Computed values

RPBE on r2SCAN+rVV10 geometries run on lone In atom on unsupported monolayer 1H-MoS2 with one S vacancy on the upper face, under 6% in-plane biaxial tension (remark: not checked against measurements; assumes that the spin changes freely) finished: Ea for penetration of the sheet from above, from the landing site = 3.56 eV, penetration barrier from below, relative to the landing site = 3.42 eV
ωB97M(2) with measured sublimation enthalpies run on reaction Ir(CH2CHCH2)(CO)3(g) + 3 O2(g) → Ir(s) + 3 CO2(g) + 3 CO(g) + 5/2 H2(g) (remark: the same calculation in ωB97M-V missed its lab check) finished: ΔH_rxn(298 K) = -10.80 eV
DFT (r2SCAN) run on amorphous oxide of In and Zn in the atomic ratio 2:1, Zn atom (bonded to 4 O; 3.08 Å from the defect) at interstitial H (charge -1; as H on metal; nearest metals In at 1.8 Å, In at 2.0 Å, Zn at 2.9 Å, Zn at 3.1 Å and In at 3.4 Å) (remark: such values missed their lab check; a learned potential made the glass; usually not the lowest form at this charge) finished: ⁶⁷Zn quadrupole coupling constant (C_Q) = 17.9 MHz, electric-field-gradient (EFG) asymmetry η = 0.72
r2SCAN+rVV10 run on amorphous WO3, one Ar atom, at one cell's lowest site, centred 3.17 Å from the nearest atom of the undisturbed glass, closest contact Ar to O 3.24 Å, at rest (remark: a learned potential made the glass; its cells are open ones, with large voids) finished: Bader atomic charge Q(Ar) = 0.01 e, maximum host-atom displacement = 0.07 Å, glass-network distortion energy ΔE_dist = 0.01 eV
rev-vdW-DF2 run on OH-terminated amorphous SiO2 (4.1 OH nm⁻²), band of the scissor of CH2 bonded to C and N (mixed with the antisymmetric deformation of CH3 bonded to C; antisymmetric deformation of CH3 bonded to N; one mode per cell) at the reacting site before the step (O)2Hf(NEtMe)2* + H2O → (O)2Hf(NEtMe)(OH)* + HNEtMe (earlier: Hf(NEtMe)4 binds at O-H and loses NEtMe as HNEtMe, then the grafted group loses NEtMe as HNEtMe to another O-H), cell area 1.5 nm² (remark: not checked against measurements; one small patch, and a learned potential made the glass) finished: out-of-plane IR intensity per cell = 0.1 km/mol
ωB97X-D3(BJ) run on the gas-phase oxidative addition Pt(CH3)2(CO) + GeH4 → PtH(GeH3)(CH3)2(CO) (remark: a species has a lower, rearranged form; the bond is only partly broken in the product) finished: Hirshfeld (stockholder) charge of platinum in the product = 0.27 e
hybrid DFT (HSE06) run on α-gallium mononitride, Ca–Mn defect pair (Ca_Ga–Mn_Ga), total magnetization (μB): 3 for q = 0, 4 for q = -1 (remark: such values missed their lab check) finished: reorganisation energy λ for q = 0, starting at the q = -1 equilibrium geometry = 0.62 eV, Huang–Rhys factor in charge state 0, starting from the geometry of charge state -1 = 10, ħω_eff, charge state q = 0, along the 0/-1 configuration coordinate = 54 meV, reorganisation energy λ for q = -1, starting at the q = 0 equilibrium geometry = 0.71 eV, Huang–Rhys factor in charge state -1, starting from the geometry of charge state 0 = 12, ħω_eff, charge state q = -1, along the 0/-1 configuration coordinate = 54 meV
G0W0@ωB97X-D3(BJ)//ωB97X-D3(BJ) run on gaseous AlCl2(OtBu), name: (tert-butoxo)dichloroaluminium (remark: not checked against measurements) finished: EB of occupied level 14 (numbered from the HOMO, degenerate levels grouped) = 19.1 eV, EB of occupied level 15 (numbered from the HOMO, degenerate levels grouped) = 22.7 eV, EB of occupied level 16 (numbered from the HOMO, degenerate levels grouped) = 25.2 eV, EB of occupied level 17 (numbered from the HOMO, degenerate levels grouped) = 25.2 eV, EB of occupied level 18 (numbered from the HOMO, degenerate levels grouped) = 30.8 eV
DFT (r2SCAN) run on tetragonal rutile tin(IV) oxide, Ga–N defect pair (Ga_Sn–N_O), charge +4, C1 symmetry, local vibrational mode: the 2nd highest of 4 found about its light atoms, an asymmetric O-N-O stretch finished: fraction of the mode's kinetic energy localized on the defect's N atom = 0.66, fraction of the mode's kinetic energy on one O atom 1.27 Å from the defect N atom = 0.23, fraction of the mode's kinetic energy on one O atom 1.26 Å from the defect N atom = 0.10, angle between the c axis and the displacement of the defect N atom = 46 °
ωB97M-V/SMD//B3LYP-D4 run on aqueous-phase oxidation of the Si-Si bond of SiH3-SiH3 (Si cluster model) by H2O2, +1 explicit H2O, [etchant] = 1 M, one-step oxidation mechanism (remark: this method missed its lab check) finished: gas-phase electronic energy term in the Gibbs free energy barrier ΔG‡ at 25 °C = 131.2 kJ mol⁻¹, continuum solvation correction ΔΔG_solv to the free-energy barrier at 25 °C = -40.5 kJ mol⁻¹, ΔZPE‡ at 25 °C = 0.1 kJ mol⁻¹, thermal enthalpy contribution to the Gibbs free energy of activation at 25 °C = -1.5 kJ mol⁻¹, entropy term (-TΔS) of the free energy barrier at 25 °C = 46.0 kJ mol⁻¹
binary-encounter-Bethe (BEB) theory on G0W0 levels//ωB97X-D3(BJ) run on gaseous CF2=CFCH=CH2, name: 1,1,2-trifluoro-1,3-butadiene (remark: not checked against measurements) finished: total electron-impact ionization cross section Q_ion(10 eV) = 0.0763 Å², total electron-impact ionization cross section Q_ion(12 eV) = 0.330 Å², total electron-impact ionization cross section Q_ion(15 eV) = 0.961 Å², total electron-impact ionization cross section Q_ion(20 eV) = 2.67 Å², total electron-impact ionization cross section Q_ion(30 eV) = 6.22 Å², total electron-impact ionization cross section Q_ion(50 eV) = 9.84 Å²
HSE06 ΔSCF run on HfO2/SiO2 (IL)/Si(110), O atom (bonded to 1 H at 0.97 Å and 3 Hf at 2.19 to 2.37 Å; bonded to the added H; 1.1 Å into the amorphous HfO2 from the SiO2/HfO2 interface nearest the channel's lower face) at interstitial H (charge +1; 1.2 Å into the amorphous HfO2 from the SiO2/HfO2 interface nearest the channel's lower face) in a stack (remark: atoms' shifts narrowly missed their lab check; one small model of the interface) finished: O 1s BE shift vs. the same atom without the defect = 2.63 eV
r2SCAN+rVV10 run on polar orthorhombic (Pca21) HfO2 with Ba on 6.25% of the cation sites and compensating vacancies on 3.12% of the O sites, lattice-matched to the polar phase's (111) plane under 0% biaxial strain, own minimum-energy orientation, cation disorder from a single Hf30Ba2O62 SQS finished: mean Bader net atomic charge on barium = 1.53 e, mean Bader net atomic charge on hafnium = 2.72 e, mean Bader net atomic charge on oxygen = -1.36 e
rev-vdW-DF2 on r2SCAN+rVV10 geometries run on amorphous GeS2, reaction Ge-S + HBr → Ge-Br + H-S of one molecule with one Ge-S bond, at one 2.21 Å bond picked for a low transition state, with the attacked Ge bonded to 4 S, and the leaving S to 2 Ge at an angle of 99° to the bond (remark: the same calculation in r2SCAN+rVV10 missed its lab check on reaction energies; a learned potential made the glass; the attacked bond doesn't fully break) finished: E(product) − E(empty glass) − E(free molecule) = -0.26 eV
HSE06 ΔSCF on r2SCAN+rVV10 geometries run on aminated monoclinic HfO2(001) (bridging NH2: 3.8 nm⁻², bridging OH: 3.8 nm⁻²), O atom (bonded to H and O, and to Hf of the surface) of intact adsorbed H2O2, adsorption density 0.95 nm⁻² (remark: not checked against measurements; the surface is metastable, as it has a lower form; less sure, as electrons probably drifted into a level that the hole pulls down) finished: O 1s core-level shift with respect to O bound to H and another O in gaseous H2O2 = -1.98 eV
ωB97M-V/SMD//B3LYP-D4 with no outer waters and a literature proton hydration energy run on [Mn(C6H5N3)(H2O)5]²⁺(aq) ⇌ [Mn(C6H4N3)(H2O)5]⁺(aq) + H⁺(aq), ligand, in any protonation state: benzotriazole (remark: this method missed its lab check; the method's mean absolute error on like measurements is 4.1 log units; a structure keeps a stray imaginary mode) finished: pK_a at 25 °C = 4.6, ΔrG° at 25 °C = 26.0 kJ mol⁻¹